Computed values

Within PBEsol, the V(Rb)^0 defect in ordered Cs0.25Rb0.75H (Pm-3m, cubic) (calculated in a cell of 32 atoms) (remark: doubtful: the moment doesn't fit the electron count, so bands are partly filled on this k-mesh) is found to have a net spin magnetization integrated over the cell of 0.707 μ_B and a highest spin moment of any atom of 0.027 μ_B.
Within r²SCAN, the (100) face of Co2NiSi6 (I4/mmm, tetragonal) (7.5 Å thin film) is found to have an average distance from each atom to its closest neighbor of 2.292 Å, a film thickness measured between the outermost atomic centers of 5.896 Å and a separation of the closest pair of atoms of 2.245 Å.
Within PBE, Ga2AlN2As (P3m1, trigonal) is found to have a density of states within about 0.4 eV of the Fermi energy of 0.146 states/eV per atom.
Within rev-vdW-DF2, Cd2Hg2ZnTe5 (R3m, rhombohedral) is found to have a B_0 of 35 GPa.
The V(N)^0 defect in HfMoN2 (P3m1, trigonal) (calculated in a cell of 36 atoms) was studied in r2SCAN+SOC, where its density of states within about 0.4 eV of the Fermi energy equals 0.420 states/eV per atom.
Within r2SCAN+rVV10, a 2D sheet of GeSb2SeTe3 (R3m, rhombohedral) (1-layer slab) (remark: doubtful) is found to have a valence band maximum below the vacuum level of 4.89 eV.
The (111) face of Ag (14.0 Å thin film) was studied in rev-vdW-DF2, where its WF equals 4.72 eV. In experiments on it, the work function is 4.6 eV (single crystal, (111) face, UPS secondary electron cutoff).
The (10-10) surface of MgPdO2 (R-3m) (3.5 Å film) was studied in SevenNet-0 (machine-learned potential), where its surface energy equals 0.81 J/m2.
Within optB86b-vdW, Ti3HfCN3 (R3m) is found to have a density of states within about 0.4 eV of the Fermi energy of 0.365 states/eV per atom.
The (100) face of ordered NiGe0.5Si0.5 (P21, monoclinic) (13.8 Å thin film) was studied in PBEsol, where its average distance from each atom to its closest neighbor equals 2.339 Å, its film thickness measured between the outermost atomic centers equals 12.61 Å and its separation of the closest pair of atoms equals 2.242 Å.
Within HSE06@PBE, Ga5AlAs6 (P3m1, trigonal) is found to have a theoretical largest eigenvalue gap in the neighborhood of the Fermi level of 1.274 eV and a theoretical HOMO-LUMO energy gap ΔE_HL of 1.274 eV.
Al3InPAs2Sb (Pmm2, orthorhombic) was studied in PBE, where its polycrystalline longitudinal sound velocity equals 5.139 km/s, its polycrystalline shear wave velocity equals 2.923 km/s and its θ_D from elastic constants equals 327.5 K.
Within PBEsol, the (11-20) face of L11 NiCu (R-3m, rhombohedral) (7.4 Å thin film) is found to have a surface energy of 2.40 J/m2.
Ba4Zr2SnPbO12 (I4/mmm) was studied in revPBE (remark: doubtful), where its harmonic mean of the directional hole effective masses equals 2.028 m0.
A neutral Se interstitial in Zn6S4SeTe (P3m1) (36-atom cell) was studied in PBEsol, where its max. displacement of host atoms equals 1.512 Å.
MgCdZn2Se3S (Cm) was studied in LDA, where its ΔE_f equals -0.81 eV/atom.
Within PBEsol+D3(BJ), a 2D sheet of Bi3SbTe6 (Cm, monoclinic) (1-layer slab) is found to have an EA of 4.37 eV.
Mn8Ru4SiGe3 (P-43m, cubic) was studied in rev-vdW-DF2 (remark: doubtful), where its density of states within about 0.4 eV of the Fermi energy equals 0.521 states/eV per atom and its highest spin moment of any atom equals 2.667 μ_B.
Within PBE, Ir3Pd (Pm-3m, cubic) is found to have a B_0 of 299 GPa.
The (001) face of rock salt HfN (Fm-3m, cubic) (11.3 Å thin film) was studied in r²SCAN (remark: doubtful: it includes the strain energy of another functional's geometry), where its surface energy equals 1.69 J/m2.
A 2D sheet of MoPI (P63mc, hexagonal) (1-layer slab) was studied in LDA (VWN), where its density of states within about 0.2 eV of the Fermi energy equals 1.106 states/eV per atom.
Within r²SCAN, a 2D sheet of Cr2O2BrCl is found to have a theoretical electronic band gap of 1.53 eV.
Within PBEsol, a (110) slab of PtCdPb (≈9 Å thick, Cd → Ag substitution at the outermost Cd sites) is found to have an average distance from each atom to its closest neighbor of 2.735 Å, a thickness between the outermost atoms of 7.076 Å and a substituent–host NN distance in the slab of 2.754 Å.
Within LDA, the V(O)^0 defect (site 2 of 3) in SiO2 (Imma, orthorhombic) (calculated in a cell of 36 atoms) is found to have a theoretical largest eigenvalue gap in the neighborhood of the Fermi level of 5.600 eV and a theoretical HOMO-LUMO energy gap ΔE_HL of 5.600 eV. In experiments on undoped SiO2 (phase not stated), the band gap is 9.0 eV (indirect).